[PBEsol ΔSCF on r2SCAN+rVV10 geometries] hydroxylated α-Al2O3(1-102), with 4.1 terminal OH and 4.1 bridging OH per nm², surface Al atom (bonded to 6 O; 1.6 Å below the adsorbate-free surface's top heavy atom) beside reacted HF (split into F (on Al) and H (on O)), coverage 0.82 per nm² (remark: its lab check passed, but had no case like this; other products may be lower): binding energy offset of the aluminum 2p3/2 photoemission peak from the substrate's own peak = 0.24 eV
[HSE06 ΔSCF on r2SCAN+rVV10 geometries] a-Si3N4 whose surface holds 4.3 F and 4.3 NH per nm², Al atom (bonded to 3 Cl, and to N of the surface) of intact adsorbed AlCl3, at a coverage of 0.86/nm² (remark: not checked against measurements; one small patch, and a learned potential made the glass; the surface is metastable, as it has a lower form): Al 2p3/2 binding energy shift relative to Al bonded to 3 Cl in gas-phase AlCl3 = -3.08 eV
[HSE06 ΔSCF on r2SCAN+rVV10 geometries] partially F-terminated AlN(0001) (three F to every four top Al atoms), surface Al atom (bonded to 3 N, and to Cl of the adsorbate; 1.7 Å below the adsorbate-free surface's top heavy atom; one of 2 alike) beside intact adsorbed ZrCl4, at a coverage of 1.00/nm² (remark: its lab check passed, but had no case like this; the slab has an unscreened polarization field; the slab's own field lowers the top's lines by roughly 0.55 eV against the substrate's; a bond of the surface opens): binding energy offset of the aluminum 2p3/2 photoemission peak from the substrate's own peak = 0.31 eV
[PBEsol ΔSCF on r2SCAN+rVV10 geometries] fluorinated monoclinic HfO2(-111), with 18.3 F per nm², Al atom (bonded to 3 Cl, and to F of the surface) of intact adsorbed AlCl3, coverage 0.76 per nm² (remark: not checked against measurements; the surface is metastable, as it has a lower form; a bond of the surface opens): Al 2p3/2 binding energy shift relative to Al bonded to 3 Cl in gas-phase AlCl3 = -0.60 eV